First-principles data

With DFT-r2SCAN, we obtain for GaIn2Te2Se (space group Immm) a lattice parameter a of 4.213 angstrom, a unit-cell parameter b of 6.109 angstrom, a lattice parameter c of 12.63 angstrom, a calculated density of 6.473 g cm⁻³, a nearest-neighbor distance averaged over all atoms of 2.923 angstrom and a shortest Ga–neighbor distance in the first coordination shell of 2.950 angstrom. With GW (G0W0@PBE), we obtain for CuAu-ordered GaAlN2 (space group P-4m2) (-1% biaxial strain in the (110) plane) a calculated VBM–CBM gap of 3.9 eV. With PET-MAD-S 1.6 (machine-learned potential), we obtain for Pd6Ge2Si (space group P-6) (biaxially strained by -3.6% in the (0001) plane, cell otherwise fixed) a strain energy per atom of 47.16 meV/atom and an average of the two in-plane principal stresses (tension taken as positive) of -15.53 GPa. Calculations on Al3AuCo (space group P3m1) (-2% [0001] uniaxial strain) with DFT-PBE yield a DOS near E_F (about ±0.2 eV) of 0.238 states/eV per atom. With DFT-PBEsol, we obtain for Ti2Sn3O10 (space group Cmmm) (remark: doubtful: it includes the strain energy of another functional's geometry) an energy relative to the Cmm2 ordering of -4.138 meV/atom. With PW91, we obtain for SnCoAg2 (space group Pmm2) a total magnetic moment per atom of 0.4 μB/atom. Calculations on Sc4O3S3 (space group P2/m) (at 8 GPa) with DFT-r2SCAN yield a calculated smallest direct gap of 0.262 eV. Calculations on silver metaniobate (space group Pm-3m) with MACE-MPA-0 (machine-learned potential) yield a formation energy from the elements of -1.9 eV/atom. With DFT-PBE, we obtain for SnSi2O6 (space group C222) (on the lattice of GeSi2O6) an electron effective mass m* of 0.62 m0. Calculations on rock-salt lead monoselenide (space group Fm-3m) with GW (G0W0@PBE) yield a calculated VBM–CBM gap of 0.8 eV. Experimentally, it has a band gap of 0.27 eV (approximate). Calculations on MgZn4O5 (space group C2/m) with r2SCAN+D4 yield an electron effective mass m* of 0.25 m0. With DFT-PBEsol, we obtain for TiHfSe4 (space group Cmmm) a formation energy from the elements of -1.1 eV/atom. With DFT (LDA), we obtain for B20 NiSi (space group P213) (-4.5% uniaxial strain along [111], other dimensions held) (remark: doubtful: the k-mesh, or the interpolation on it, may be too coarse) a DOS near E_F (about ±0.2 eV) of 0.323 states/eV per atom. With PET-OMat-S (machine-learned potential), we obtain for Ni2Pd2GeSi3 (space group Pm) a formation energy from the elements of -0.4 eV/atom. Calculations on delafossite CuRhO2 (space group R-3m) with GLLB-SC yield an electron effective mass m* of 0.57 m0. Calculations on Hf2CSi (space group R-3m) (4 GPa) with MACE-MPA-0 (machine-learned potential) yield a cell volume per atom of 15 Å3/atom. Calculations on Mn21In2P6 (space group Fm-3m) with DFT-PBE yield a total magnetic moment per atom of 1.0 μB/atom. Calculations on V2MnSrO7 (space group P21) with PBE+U yield a formation energy from the elements of -2.4 eV/atom. With rev-vdW-DF2, we obtain for Sn2Ge3Te5 (space group C2/m) (+1.5% equibiaxial strain in (001)) a strain energy per atom of 3.890 meV/atom and an average of the two in-plane principal stresses (tension taken as positive) of 1.343 GPa. With MACE-MPA-0 (machine-learned potential), we obtain for ZnCdSnO3 (space group Imm2) a lowest optical-branch frequency at the BZ center (negative for an imaginary mode) of -58.52 cm⁻¹. Calculations on Al2InScN4 (space group P4/mmm) with AM05 (remark: doubtful) yield a direction-averaged hole mass m_h (harmonic mean) of 0.468 m0. With PET-MAD-S 1.6 (machine-learned potential), we obtain for In5N4As (space group R3m) an elastic tensor component C44 of 34.77 GPa. With DFT-PBE, we obtain for RuWTa2 (space group P4/mmm) (+3% [110] uniaxial strain) a DOS near E_F (about ±0.2 eV) of 0.467 states/eV per atom, a strain energy per atom of 11.58 meV/atom and an axial stress under uniaxial loading (tensile positive) of 7.522 GPa. With DFT-PBEsol, we obtain for Ge5Si7 (space group Cm) a mean Ge-site bond distance (CN = 4) of 2.411 angstrom. With DFT-PBE, we obtain for InLu3S4 (space group Pm-3m) a cell volume per atom of 21 Å3/atom. Calculations on Ge2SbGaTe5 (space group P3m1) (+1.6% biaxial strain in the (0001) plane, other dimensions held) with DFT (LDA) yield a DOS near E_F (about ±0.2 eV) of 0.281 states/eV per atom. Calculations on YPtSn (space group F-43m) with SCAN yield a DOS near E_F (about ±0.2 eV) of 0.940 states/eV per atom and an average Fermi velocity of 3.464 10⁵ m/s. Calculations on PtCoRu2Si8 (space group P4mm) with RPBE yield a DOS near E_F (about ±0.4 eV) of 0.424 states/eV per atom. With DFT-PBE, we obtain for Ga3AlN2As2 (space group P3m1) a DOS near E_F (about ±0.2 eV) of 0.146 states/eV per atom. Calculations on Sn2AgAu5 (space group Amm2) (5 GPa) with SevenNet-0 (machine-learned potential) yield a cell volume per atom of 19 Å3/atom. Calculations on InLaTe3 (space group P3m1) with DFT (LDA) (remark: doubtful) yield a direction-averaged hole mass m_h (harmonic mean) of 0.461 m0. Calculations on a 2D form of niobium(IV) selenide (+1.2% equibiaxial in-plane strain) with WC yield a DOS near E_F (about ±0.2 eV) of 0.888 states/eV per atom.